Q: What does PBEsol on HSE06 geometries give for Pd on the Ti site in rutile (titania) (charge -1, spin 1/2, about D2h symmetry, nucleus: Ti with 6 O at 1.87 to 2.00 Å, 3.58 Å from the atom with the most spin, mean of 4 alike)?
A: The ∫(ρ↑ − ρ↓) dV over the atom's Voronoi cell is 0.045 electrons.

Task: estimate the PBEsol on rescaled r²SCAN geometries result for I in an interstitial position in tantalum monocarbide (TaC) in #225 (minimum-energy configuration, I_C plus kicked-out C, I coordination 6 Ta + 12 C, off-lattice host C, I2(g) as the I reservoir) (remark: not checked against measurements; the small cell strains the interstitial, raising its energy).
Answer: energy of solution ΔE_sol (ZPE not included) 13.79 eV and impurity solution energy after r2SCAN zero-point correction 13.82 eV

Q: What does rev-vdW-DF2 give for the band of the antisymmetric C-H stretch of CH3 bonded to C (4 modes per cell) at the reacting site after the step Ru(dmbd)(CO)3 → Ru(dmbd)(CO)2* + CO (dmbd = 2,3-dimethylbutadiene) on hydroxylated α-Al₂O₃(0001) surface with 15.3 bridging OH groups per nm² (slab model with a cell area of 1.4 nm²) (remark: such values missed their lab check in r2SCAN+rVV10; the product may have lower forms)?
A: The mean harmonic wavenumber weighted by IR intensity is 3035 1/cm.

Q: What does DD-PBE0 on HSE06 geometries give for Ca on Hf's site next to S on O's site in monoclinic HfO2 in P21/c (charge +1, spin 1/2, on the O site with 3 Hf at a mean 2.08 Å, about C1 symmetry, nucleus: O with 3 Hf at 2.07 to 2.27 Å and 1 Ca at 2.33 Å, 3.27 Å from the atom with the most spin) (remark: this charge is never the stable one)?
A: The isotropic hyperfine parameter a for ¹⁷O is -3.28 MHz, the anisotropic part b of the ¹⁷O hyperfine interaction (A∥ = a_iso + 2b) is -2.36 MHz, the oxygen-17 quadrupole coupling constant (QCC) is 1.73 MHz and the ∫(ρ↑ − ρ↓) dV over the atom's Voronoi cell is 0.016 electrons.

Q: What does LC-ωPBE-D3(BJ)/SMD//B3LYP-D4 give for the reaction HCl + Ga(OH)₂(NHGaCl₂(H₂O))(H₂O) → Ga(OH)₂(NH₂)(H₂O) + GaCl₃(H₂O) in water (1 M in pure H2O, no dissociation, no explicit solvent waters) (remark: checked against only a few measurements)?
A: The reaction free energy at 25 °C is -54.3 kJ/mol.

Q: What does DD-RSH-CAM give for Sr on the Al site in Ga₇AlAs₈ in #216 (ordered phase of the alloy) (remark: may be too deep; this method missed its lab check on levels)?
A: The zero-phonon transition energy for electron capture by the q = 0 defect is 1.22 eV, the relaxation energy for electron capture in charge state 0 is 0.25 eV, the ⟨ħω⟩ (e⁻ capture, initial q = 0) is 17 meV, the Huang–Rhys factor S (lower bound, electron capture, q = 0) is 14.3, the classical activation energy for non-radiative electron capture by a centre of charge 0 is 0.96 eV and the Eem (radiative e⁻ capture, initial charge 0) is 0.97 eV.

Task: estimate the HSE06 on r²SCAN geometries result for Cu interstitial at the Se-core 30° Shockley partial dislocation in zinc(II) selenide (ZnSe) in #216 (dislocation with b = 1/6⟨112⟩ and u = ⟨110⟩ on the (111) slip plane, lowest-energy core found, one defect per 16.0 Å of dislocation) (remark: not checked against measurements).
Answer: ground-state charge of the core-segregated defect with EF at the middle of the band gap 1 e and thermodynamically stable defect charge state in bulk, midgap Fermi level 1 e

Q: What does HSE06 on r²SCAN geometries give for a Zn atom (bonded to 4 O; 2.43 Å from the defect) at an O vacancy with one H 2.3 Å away (charge -1; as H on metal; the missing O was bonded to 1 In and 3 Zn; the metals nearest to the vacant site are In at 1.5 Å, Zn at 1.7 Å, Zn at 1.9 Å, Zn at 2.4 Å and Zn at 3.4 Å) in amorphous In-Zn oxide (In:Zn = 1:1) (remark: such values missed their lab check; a learned potential made the glass; it may ionize in a larger cell; metals trap two of the electrons, and in HSE06 such forms are almost never as stable as charge +1)?
A: The ⁶⁷Zn NQCC (C_Q) is 17.4 MHz.

Task: estimate the RPBE ΔSCF on r²SCAN+rVV10 geometries result for an O atom (bonded to C and Hf; one of 2 alike) of intact adsorbed Hf(OtBu)4 on bare Cu(111) (coverage 0.67 per nm²) (remark: not checked against measurements).
Answer: core-level O 1s binding-energy shift (relative to O bonded to C and Hf in gaseous Hf(OtBu)4, after adding the adsorbate-free surface's work function) -0.51 eV

Task: estimate the r²SCAN+rVV10 result for the band of the bend of OH bonded to Si (the lower in wavenumber of 2 such; 4 modes per cell) at the reacting site before the step O-H* + SiMe3Cl → O-SiMe3* + HCl on SiO₂ (amorphous, surface OH: 4.1 nm⁻²) (slab model with a cell area of 1.5 nm²) (remark: one small patch, and a learned potential made the glass).
Answer: fraction of the band's vibrational character from the assigned motion 67 %

Task: estimate the r²SCAN+rVV10 result for a parallel two-layer stack with PtS₂ (AbC) below and MgCl₂ (AbC) above (anion positions in capital letters, lowest plane first, strained to remove the lattice mismatch) (remark: not checked against measurements).
Answer: computed E_gap 1.99 eV

Task: estimate the ωB97M-V//r²SCAN+rVV10 result for the reaction In* + CH3CN(g) → In(CH3CN)* at a top In atom (originally bonded to 6 F) on InF₃(01-12) surface (in-plane supercell area: 1.17 nm2) (remark: not checked against measurements).
Answer: reaction energy of ligand uptake -0.82 eV

Task: estimate the HISS result for interstitial O near the interface of HfO2 on Si(001) (0.7 Å into the Si from interface 1, the upper (001) face of Si against HfO2, bonded to 2 Hf + 1 Si at charge 0, bonded to 3 Hf at charge -2) (remark: one site in one model; includes a wider rearrangement of the stack; its rebonding leaves an atom further out short of a bond; the defect moves or rebonds away from this site; not converged with the cell's size; its depth differs with its charge; the same calculation in HSE06 missed its lab check).
Answer: effective correlation energy U (negative for negative-U behavior), charge state -1 -2.32 eV

Task: estimate the DD-RSH-CAM result for B in an interstitial position in cubic cadmium telluride (remark: a lower state may be missing; a further charge may be stable; this method missed its lab check).
Answer: highest stable charge state 3 e and lowest stable defect charge state -1 e

Task: estimate the DFT-PBEsol result for the band of the N-H stretch of hydrogen-bonded NH2 bonded to Si (one mode per cell) at the reacting site before the step N-HfCl(NH2)2* + NH3 → N-Hf(NH2)3* + HCl (earlier: HfCl4 binds at N-H and loses Cl as HCl, then NH3 replaces the grafted group's Cl with NH2, releasing HCl (twice)) on (0001) face of beta-Si₃N₄ carrying 6.0 NH₂ sites and 6.0 NH sites per nm² (slab model with a cell area of 1.5 nm²).
Answer: d_avg of the bonds involved in the stretching mode 1.046 Å

Task: estimate the DFT-r2SCAN result for an N vacancy near the interface of SiO₂ on the polar faces of GaN (1.3 Å into GaN from interface 1, Ga-polarity (0001) face of GaN touching SiO₂, 4 bonds to Ga) (remark: one site in one model; a metastable level in HSE06; the defect moves or rebonds away from this site; includes a wider rearrangement of the stack; a lower state of another sort isn't counted; not converged with the cell's size; the same calculation in HSE06 missed its lab check).
Answer: +3/+2 trap level above the GaN valence band edge 1.46 eV

Q: What does rev-vdW-DF2 give for NH₃* + F* → NH₂* + HF* over the Mo/Si-terminated (110) face of tetragonal MoSi₂ (remark: this method missed its lab check)?
A: The activation energy relative to the separately adsorbed reactants is 1.26 eV.

Q: What does LAK on r²SCAN geometries give for an O atom (bonded to 2 Ga and 2 Zn; 3.35 Å from the defect) at interstitial H (charge -1; as H on metal; nearest metals Ga at 1.6 Å, Zn at 1.8 Å, Ga at 3.0 Å, Ga at 3.1 Å and Ga at 3.2 Å) in amorphous Ga-Zn mixed oxide with a molar Ga-to-Zn ratio of 2:1 (remark: such values missed their lab check; a learned potential made the glass; usually not the lowest form at this charge; includes a lasting rearrangement of the glass)?
A: The oxygen-17 quadrupolar coupling C_Q is -2.75 MHz.

Task: estimate the DFT-r2SCAN result for the 36 Ga atoms in amorphous In-Ga-Zn oxide (In:Ga:Zn = 1:2:1) (defect-free, quenched sample 5) (remark: not checked against measurements; a learned potential made the glass).
Answer: rms deviation of per-atom initial-state Ga 1s shifts from their mean 0.29 eV, lowest initial-state Ga 1s BE shift relative to the site average -0.55 eV and largest positive deviation of the initial-state Ga 1s core-electron binding energy (CEBE) from its mean over the atoms 0.80 eV

Q: What does r²SCAN+rVV10 give for ZrCl₄ on fluorine-treated hexagonal La₂O₃(0001), F density 15.0 nm⁻² (intact molecule, surface coverage 0.83 nm^-2) (remark: one of several forms of this termination; the surface is metastable, as it has a lower form; a bond of the surface opens)?
A: The Bader charge on the adsorbate (net, positive for electron loss) is -0.03 e and the VL shift upon adsorption is 0.74 eV.

Q: What does r²SCAN+rVV10 on rescaled r²SCAN geometries give for O in an interstitial position in rhenium (Re) in #194 (O absorbed from O₂ gas into its preferred site, coordinated to 4 Re) (remark: the same calculation in r2SCAN missed its lab check on heats of solution)?
A: The energy of solution ΔE_sol (ZPE not included) is -0.04 eV and the impurity solution energy after r2SCAN zero-point correction is 0.04 eV.

Q: What does LAK on r²SCAN geometries give for P-4m2 InAlP₂ doped with 1.4×10²¹ cm⁻³ Be (12.5% of the In sites) (ordered alloy, neutral dopants in a periodic supercell, undoped r2SCAN lattice parameters, without SOC) (remark: not checked against measurements)?
A: The penetration of the Fermi level into the valence band is 0.266 eV and the depth of the Fermi level below the CBM is 2.603 eV.

Q: What does rev-vdW-DF2 give for CH₃N(CH₃)CH₂C(CH₃)O adsorbed on Al/Cu-terminated η2-CuAl(001) (axes b < c < a) (remark: this method missed its lab check)?
A: The surface binding energy of the adsorbate, Eb (negative if bound) is -2.81 eV and the formation energy with CH₄(g), H₂O(g), NH₃(g) and H₂(g) as reference species is 2.61 eV.

Task: estimate the rev-vdW-DF2 result for AlH₂(CH₂CHCH₂)(ads) → AlH(CH₂CHCH₂)(ads) + H(ads) on Al-terminated NiAl(100) (remark: this method missed its lab check).
Answer: ETS − EIS, with the adsorbed reactant as initial state 0.45 eV and transition-state energy referenced to the vapor-phase reactant -2.83 eV